DFT results

Task: estimate the r2SCAN meta-GGA result for a Zn atom (bonded to 4 O; 3.44 Å from the defect) at an O vacancy (charge +2; the missing O was bonded to 1 In, 1 Ga and 1 Zn; nearest metals Zn at 2.4 Å, In at 2.5 Å, Ga at 2.7 Å, Zn at 3.0 Å and In at 3.2 Å) in InGaZnO4 (amorphous, low density, 5.53 g/cm³) (remark: not checked against measurements; a learned potential made the glass; without the cell's charged background, about 0.2 eV higher per unit of positive charge; with the core hole its sign may differ).
Answer: initial-state Zn 1s binding-energy shift (relative to its element's mean in the defect-free film) 0.33 eV and initial-state Zn 1s binding-energy shift (relative to the same atom without the defect) 0.20 eV

Task: estimate the HSE06 hybrid DFT result for an Al_Si center in HfSiO4 (I4_1/amd) (charge +1, spin 1, about C2 symmetry) (remark: a lower, rearranged state exists).
Answer: net spin on all the Al atoms -0.01 electrons, net spin on all the Hf atoms -0.04 electrons, net spin on all the O atoms 2.05 electrons and net spin on all the Si atoms -0.01 electrons

Task: estimate the B2GP-PLYP-D3(BJ)//ωB97X-D3(BJ) result for gaseous TeOF⁻ (singlet, anion of: fluorooxotellurium).
Answer: electronic energy of the triplet relative to the singlet 0.37 eV

Task: estimate the PBEsol + defect scattering theory result for an Al_i center in NiAl (Pm-3m) (remark: not checked against measurements; a host atom left its site as it relaxed; may depend on the cell's size).
Answer: residual resistivity in the dilute limit 11.0 μΩ cm per at.%

Q: What does rev-vdW-DF2 give for the Si-terminated C54-TiSi2(111) surface with adsorbed cyclo[CH(SiCl2)CHCHCHCH] (remark: this method missed its lab check)?
A: The formation energy (against HCl(g), SiH4(g), CH4(g) and H2(g)) is 3.22 eV.

Task: estimate the r2SCAN meta-GGA result for an O atom (bonded to 3 In and 1 Ga; 3.20 Å from the defect) at interstitial H (charge -1; as a hydroxyl; nearest metals Ga at 2.3 Å, In at 2.5 Å, In at 2.7 Å, In at 2.7 Å and In at 2.9 Å) in amorphous In-Ga oxide (In:Ga = 1:1) (remark: not checked against measurements; a learned potential made the glass; metals trap two of the electrons, and in HSE06 such forms are almost never as stable as charge +1; without the cell's charged background, about 0.2 eV higher per unit of positive charge; with the core hole its sign may differ).
Answer: initial-state O 1s binding-energy shift (relative to its element's mean in the defect-free film) -0.43 eV and initial-state O 1s binding-energy shift (relative to the same atom without the defect) 0.00 eV

Q: What does HSE06-D3(BJ)//r²SCAN+rVV10 with a CCSD(T) cluster correction give for the reaction H2(g) + Cl* → H* + HCl(g) (exchange with a surface group; the two bonds swap partners) at a surface Si atom on Cl-covered Si(111) (1.15 nm² cell) (remark: not checked against measurements)?
A: The adsorption energy before reaction (negative if bound) is -0.04 eV, the reaction energy (from the separated reactants to the separated products) is 0.70 eV, the reaction energy (from the separated reactants to the adsorbed products, before desorption) is 0.53 eV and the desorption energy of the gaseous product is 0.18 eV.

Task: estimate the r2SCAN meta-GGA result for Ru at the Σ5 symmetric tilt grain boundary on the (310) plane with [001] tilt axis in fcc Cu (substituting for Cu 2.7 Å from the boundary plane, one solute atom per 0.81 nm²) (remark: this method missed its lab check).
Answer: segregation energy from a substitutional site in bulk Cu (negative if bound) 0.07 eV

Q: What does RPBE on rescaled r²SCAN geometries give for the Ti-S pair (Ti on Al's site and S off-centre on a vacant Al site) in Al (Fm-3m) (108-site supercell, 2.47 Å apart, on lattice sites 2.82 Å apart, sharing 2 host neighbours, S beside 3 Al) (remark: the same calculation in r2SCAN missed its lab check on indium's pairs in Cu and Ag; takes r2SCAN's k-mesh correction, which is too large for this functional; may include binding to the vacancy beside S; the interaction reaches far, so further shells and periodic images may matter)?
A: The binding energy (positive if they attract) is 0.172 eV.

Task: estimate the r2SCAN meta-GGA result for Sn on Hf's site next to interstitial F in monoclinic HfO2 (P21/c) (charge -3) (remark: such values missed their lab check).
Answer: initial-state O 1s binding-energy shift from the perfect crystal (one atom 3.3 Å from the defect's centre, the lower in value of 2 sorts there) -0.99 eV, initial-state O 1s binding-energy shift from the perfect crystal (one atom 3.3 Å from the defect's centre, the higher in value of 2 sorts there) -0.64 eV, initial-state O 1s binding-energy shift from the perfect crystal (one atom 3.4 Å from the defect's centre) -0.81 eV, initial-state O 1s binding-energy shift from the perfect crystal (one atom 3.6 Å from the defect's centre) -0.75 eV, initial-state O 1s binding-energy shift from the perfect crystal (one atom 3.7 Å from the defect's centre) -0.89 eV and initial-state O 1s binding-energy shift from the perfect crystal (one atom 3.9 Å from the defect's centre) -0.71 eV

Task: estimate the scalar-relativistic MP2 result for the isolated neutral Cd–Pt diatomic system (lowest electronic state found, relative to the separate atoms) (remark: not checked against measurements).
Answer: interaction energy (0.9 Å apart) 466.1 eV and interaction energy (1 Å apart) 294.9 eV

Task: estimate the scalar-relativistic LDA result for the isolated neutral Kr–In diatomic system (lowest electronic state found, head-on collision, by centre-of-mass energy) (remark: not checked against measurements).
Answer: distance of closest approach (at 1 eV) 2.388 Å, distance of closest approach (at 3 eV) 2.118 Å, distance of closest approach (at 10 eV) 1.793 Å, distance of closest approach (at 30 eV) 1.493 Å, distance of closest approach (at 100 eV) 1.175 Å and distance of closest approach (at 300 eV) 0.920 Å

Task: estimate the r²SCAN+rVV10 result for tBuNH2 adsorbed on bare RuAl(110) (coverage 1.00 per nm², intact) (remark: this method missed its lab check).
Answer: adsorption energy (negative if bound) -1.48 eV

Task: estimate the PBEsol (partly with r²SCAN force constants) + T-matrix and Boltzmann transport result for an In_Si center in 4H-SiC (4H polytype, hexagonal (h) Si site, charge -1, no free-carrier scattering, averaged over directions) (remark: the same calculation in r2SCAN missed its lab check on dopants that give free carriers; the defect's scattering is probably a little low; from a small supercell, whose images affect the defect strongly).
Answer: threshold defect concentration (lowering the lattice thermal conductivity at 300 K by 10%) 9.8e+17 cm⁻³ and threshold defect concentration (lowering the lattice thermal conductivity at 300 K by 50%) 4.1e+19 cm⁻³

Q: What does r2SCAN meta-GGA give for oxygen vacancy in amorphous In–Zn–O (In:Zn = 2:1) (168-atom sample no. 6, Fermi level at the conduction band minimum, against ½O2) (remark: a learned potential made the glass; not checked against measurements; the neutral vacancy may ionise in a larger cell)?
A: The formation energy at the most stable site (charge 0) is 2.45 eV.

Task: estimate the DD-r²SCAN result for a B_Mg center in B1 MgO (in its lowest form at each charge) (remark: not checked against measurements).
Answer: relaxation volume (charge +1, Fermi level at the valence band top) 2.9 Å³, relaxation volume (charge +1, Fermi level at the conduction band bottom) 13.3 Å³, slope of the formation energy with tensile biaxial strain in the (001) plane (charge +1, Fermi level at the valence band top) -46 meV/%, slope of the formation energy with tensile strain under uniaxial stress along [110] (charge +1, Fermi level at the valence band top, minimum over orientations) -44 meV/% and slope of the formation energy with tensile strain under uniaxial stress along [110] (charge +1, Fermi level at the valence band top, maximum over orientations) 1 meV/%